Simulation summary

1. silanol-terminated SiO2 (α-cristobalite, (101) face) with 4.9 single ≡Si–OH sites per nm², C atom (in a molecule with no bond to the surface; bonded to 2 H, N and C; one of 2 alike) of intact adsorbed trimethyl(pyrrolidino)silane, coverage = 0.61/nm2: HSE06 ΔSCF on r²SCAN+rVV10 geometries (remark: its lab check passed, but had no case like this) E_B(C 1s) (adsorbate-free surface E_vac = 0, calibrated to one experimental line) 291.25 eV